HSE gives V2NbWTe8 in Pmm2, #25 (remark: doubtful: the cells may be in different spin or electronic states, so their differences needn't come from the stated change) a mean density of states in a window of roughly ±0.4 eV centred on EF of 0.248 states/eV per atom, a spin polarisation in the vicinity of the Fermi level of 1.66 % and a max. atomic spin moment ms of 1.912 Bohr magnetons.

r2SCAN+D3(BJ) predicts that MoVS3Se in Pmm2 has a mean density of states in a window of roughly ±0.4 eV centred on EF of 0.500 states/eV per atom.

HSE predicts that Hf13Re2Te10 in I4, #79 (far pair) has a mean density of states in a window of roughly ±0.4 eV centred on EF of 0.310 states/eV per atom.

r²SCAN gives Rh on the Co site (next to 8 Co, 2 Ta and 2 Ti) in Ti2TaCo7Pt2 in P2/m, #10 (1 in 14) a mean density of states in a window of roughly ±0.4 eV centred on EF of 0.800 states/eV per atom.